HSE06 gives a complex of a S dopant on a P site and a vacancy on the In sublattice in zincblende indium phosphide in F4̄3m (ground-state structure at each charge state q) a thermodynamic transition level ε(-1/-2) relative to the valence band maximum at a hydrostatic volumetric strain of -1.5% of 0.664 eV, a thermodynamic transition level ε(-1/-2) relative to the valence band maximum at a hydrostatic volumetric strain of +1.5% of 0.734 eV, a thermodynamic transition level -1/-2 above the valence band edge for -2% biaxial strain on (001), in the most stable defect orientation of 0.613 eV, a thermodynamic transition level -1/-2 above the valence band edge for +2% biaxial strain on (001), in the most stable defect orientation of 0.636 eV, a Fermi level above EV at which the stable charge state changes between -1 and -2, for the lowest-energy defect orientation at -1% strain under uniaxial stress along [110] of 0.657 eV and a Fermi level above EV at which the stable charge state changes between -1 and -2, for the lowest-energy defect orientation at +1% strain under uniaxial stress along [110] of 0.687 eV.

HSE06 predicts that a complex of an Y dopant on a Hf site and an interstitial H atom in hafnon (hafnium silicate) (ground-state structure at each charge state q) (remark: the pair may not be bound; not checked against measurements) has a thermodynamic transition level ε(0/-2) relative to the valence band maximum at a hydrostatic volumetric strain of -1.5% of 5.169 eV, a thermodynamic transition level ε(0/-2) relative to the valence band maximum at a hydrostatic volumetric strain of +1.5% of 5.114 eV, a Fermi level above EV at which the stable charge state changes between 0 and -2, with -2% biaxial strain in the (001) plane of 5.115 eV, a Fermi level above EV at which the stable charge state changes between 0 and -2, with +2% biaxial strain in the (001) plane of 5.149 eV, a Fermi level above EV at which the stable charge state changes between 0 and -2, for the lowest-energy defect orientation at -1% strain under uniaxial stress along [100] of 5.133 eV and a Fermi level above EV at which the stable charge state changes between 0 and -2, for the lowest-energy defect orientation at +1% strain under uniaxial stress along [100] of 5.144 eV.

HSE06 predicts that a complex of a substitutional B atom and a substitutional S atom in cubic diamond (carbon) (ground-state structure at each charge state q) has a thermodynamic transition level ε(0/-1) relative to the valence band maximum at a hydrostatic volumetric strain of -1.5% of 4.847 eV, a thermodynamic transition level ε(0/-1) relative to the valence band maximum at a hydrostatic volumetric strain of +1.5% of 4.780 eV, a thermodynamic transition level 0/-1 above the valence band edge for -2% biaxial strain on (001), in the most stable defect orientation of 4.585 eV, a thermodynamic transition level 0/-1 above the valence band edge for +2% biaxial strain on (001), in the most stable defect orientation of 4.188 eV, a Fermi level above EV at which the stable charge state changes between 0 and -1, for the lowest-energy defect orientation at -1% strain under uniaxial stress along [110] of 4.713 eV and a Fermi level above EV at which the stable charge state changes between 0 and -1, for the lowest-energy defect orientation at +1% strain under uniaxial stress along [110] of 4.512 eV.

HSE06 predicts that Se on Si's site next to interstitial H in diamond cubic Si in Fd-3m (in its lowest form at each charge) has a thermodynamic transition level ε(+1/0) relative to the valence band maximum at a hydrostatic volumetric strain of -1.5% of 1.096 eV and a thermodynamic transition level ε(+1/0) relative to the valence band maximum at a hydrostatic volumetric strain of +1.5% of 1.115 eV.

HSE06 gives Tc on Ga's site in zinc-blende GaP in F-43m (in its lowest form at each charge) (remark: a doubtful electronic state; not checked against measurements) a thermodynamic transition level ε(+1/0) relative to the valence band maximum at a hydrostatic volumetric strain of -1.5% of 0.227 eV, a thermodynamic transition level ε(+1/0) relative to the valence band maximum at a hydrostatic volumetric strain of +1.5% of 0.265 eV, a thermodynamic transition level +1/0 above the valence band edge for -2% biaxial strain on (001), in the most stable defect orientation of 0.161 eV, a thermodynamic transition level +1/0 above the valence band edge for +2% biaxial strain on (001), in the most stable defect orientation of 0.151 eV, a Fermi level above EV at which the stable charge state changes between +1 and 0, for the lowest-energy defect orientation at -1% strain under uniaxial stress along [110] of 0.178 eV and a Fermi level above EV at which the stable charge state changes between +1 and 0, for the lowest-energy defect orientation at +1% strain under uniaxial stress along [110] of 0.222 eV.

HSE06 predicts that a complex of a Be dopant on a Ga site and a Mn dopant on a Ga site in wurtzite gallium nitride (ground-state structure at each charge state q) (remark: not checked against measurements) has a thermodynamic transition level ε(+1/0) relative to the valence band maximum at a hydrostatic volumetric strain of -1.5% of 0.972 eV, a thermodynamic transition level ε(+1/0) relative to the valence band maximum at a hydrostatic volumetric strain of +1.5% of 0.983 eV, a Fermi level above EV at which the stable charge state changes between +1 and 0, with +2% biaxial strain in the (001) plane of 0.754 eV, a Fermi level above EV at which the stable charge state changes between +1 and 0, for the lowest-energy defect orientation at -1% strain under uniaxial stress along [100] of 0.924 eV and a Fermi level above EV at which the stable charge state changes between +1 and 0, for the lowest-energy defect orientation at +1% strain under uniaxial stress along [100] of 0.889 eV.

HSE06 predicts that a complex of a Ga dopant on a Si site and a Mg dopant on a Si site in low quartz (silica) (ground-state structure at each charge state q) (remark: the pair may not be bound; the supercell may bias an open shell's anisotropy; depends on the cell's size; its two charges lie on unlike sites or axes; not checked against measurements) has a thermodynamic transition level ε(-1/-2) relative to the valence band maximum at a hydrostatic volumetric strain of -1.5% of 3.471 eV, a thermodynamic transition level ε(-1/-2) relative to the valence band maximum at a hydrostatic volumetric strain of +1.5% of 3.538 eV, a Fermi level above EV at which the stable charge state changes between -1 and -2, with -2% biaxial strain in the (001) plane of 3.363 eV, a Fermi level above EV at which the stable charge state changes between -1 and -2, with +2% biaxial strain in the (001) plane of 3.653 eV, a Fermi level above EV at which the stable charge state changes between -1 and -2, for the lowest-energy defect orientation at -1% strain under uniaxial stress along [100] of 3.486 eV and a Fermi level above EV at which the stable charge state changes between -1 and -2, for the lowest-energy defect orientation at +1% strain under uniaxial stress along [100] of 3.535 eV.

HSE06 gives an Ag dopant on a Ga site in CuAu-I ordered InGaAs₂ in P4̄m2 (chemically ordered alloy, most stable configuration at every charge state) (remark: not checked against measurements) a thermodynamic transition level ε(-1/-2) relative to the valence band maximum at a hydrostatic volumetric strain of -1.5% of 0.496 eV, a thermodynamic transition level ε(-1/-2) relative to the valence band maximum at a hydrostatic volumetric strain of +1.5% of 0.469 eV, a Fermi level above EV at which the stable charge state changes between -1 and -2, with -2% biaxial strain in the (001) plane of 0.314 eV, a transition level above the valence band top at -1% strain under uniaxial stress along [100] of the tetragonal cell, -1/-2 of 0.406 eV and a transition level above the valence band top at +1% strain under uniaxial stress along [100] of the tetragonal cell, -1/-2 of 0.482 eV.

HSE06 gives Bi on Sn's site in rutile SnO2 in P42/mnm (in its lowest form at each charge) (remark: the supercell may bias an open shell's anisotropy; not checked against measurements) a thermodynamic transition level ε(+1/0) relative to the valence band maximum at a hydrostatic volumetric strain of -1.5% of 2.547 eV, a thermodynamic transition level ε(+1/0) relative to the valence band maximum at a hydrostatic volumetric strain of +1.5% of 2.310 eV, a Fermi level above EV at which the stable charge state changes between +1 and 0, with -2% biaxial strain in the (001) plane of 2.619 eV, a Fermi level above EV at which the stable charge state changes between +1 and 0, with +2% biaxial strain in the (001) plane of 2.277 eV, a defect level E(+1/0) − Ev, uniaxially stressed along [100] to -1% strain of 2.445 eV and a defect level E(+1/0) − Ev, uniaxially stressed along [100] to +1% strain of 2.409 eV.

HSE06 gives a complex of a B dopant on a Si site and a Cl dopant on a C site in 4H-silicon carbide in P6₃mc (ground-state structure at each charge state q) (remark: not checked against measurements) a thermodynamic transition level ε(+1/0) relative to the valence band maximum at a hydrostatic volumetric strain of -1.5% of 2.539 eV, a thermodynamic transition level ε(+1/0) relative to the valence band maximum at a hydrostatic volumetric strain of +1.5% of 2.500 eV, a Fermi level above EV at which the stable charge state changes between +1 and 0, with -2% biaxial strain in the (001) plane of 2.498 eV, a Fermi level above EV at which the stable charge state changes between +1 and 0, with +2% biaxial strain in the (001) plane of 2.341 eV, a Fermi level above EV at which the stable charge state changes between +1 and 0, for the lowest-energy defect orientation at -1% strain under uniaxial stress along [100] of 2.471 eV and a Fermi level above EV at which the stable charge state changes between +1 and 0, for the lowest-energy defect orientation at +1% strain under uniaxial stress along [100] of 2.459 eV.

HSE06 predicts that a complex of a C dopant on an O site and a Ta dopant on a Hf site in monoclinic hafnium oxide in P2₁/c (ground-state structure at each charge state q) (remark: the supercell may bias an open shell's anisotropy; not checked against measurements) has a thermodynamic transition level ε(-1/-2) relative to the valence band maximum at a hydrostatic volumetric strain of -1.5% of 5.608 eV, a thermodynamic transition level ε(-1/-2) relative to the valence band maximum at a hydrostatic volumetric strain of +1.5% of 5.470 eV, a Fermi level above EV at which the stable charge state changes between -1 and -2, with -2% biaxial strain in the (001) plane of 5.720 eV, a Fermi level above EV at which the stable charge state changes between -1 and -2, with +2% biaxial strain in the (001) plane of 5.372 eV, a defect level E(-1/-2) − Ev, uniaxially stressed along [100] to -1% strain of 5.597 eV and a defect level E(-1/-2) − Ev, uniaxially stressed along [100] to +1% strain of 5.461 eV.

HSE06 gives a complex of a Si dopant on an Al site and a Si dopant on an Al site in theta-alumina (ground-state structure at each charge state q) (remark: its two charges lie on unlike sites or axes; not checked against measurements) a thermodynamic transition level ε(0/-2) relative to the valence band maximum at a hydrostatic volumetric strain of -1.5% of 6.442 eV, a thermodynamic transition level ε(0/-2) relative to the valence band maximum at a hydrostatic volumetric strain of +1.5% of 6.112 eV, a Fermi level above EV at which the stable charge state changes between 0 and -2, with -2% biaxial strain in the (001) plane of 6.547 eV, a Fermi level above EV at which the stable charge state changes between 0 and -2, with +2% biaxial strain in the (001) plane of 6.019 eV, a defect level E(0/-2) − Ev, uniaxially stressed along [100] to -1% strain of 6.271 eV and a defect level E(0/-2) − Ev, uniaxially stressed along [100] to +1% strain of 6.283 eV.